[PBE+D3(BJ)] InBi3Te3 in R3m, +3% biaxial strain in the (0001) plane, other dimensions held: energy relative to the unstrained cell = 11.08 meV/atom, mean in-plane stress, positive in tension = 1.596 GPa
[DFT-r2SCAN] BaSrHfZrO6 in F-43m, +2% biaxial strain in the (001) plane: calculated band gap = 3.81 eV
[rev-vdW-DF2] BiBr in C2/m: hole mass (harmonic mean over directions) = 0.435 m_e
[PET-OMAD-S (machine-learned potential)] Ta3NiSi4 in Pm, -3% biaxial strain in the (001) plane: energy relative to the unstrained cell = 21.01 meV/atom, mean in-plane stress, positive in tension = -6.286 GPa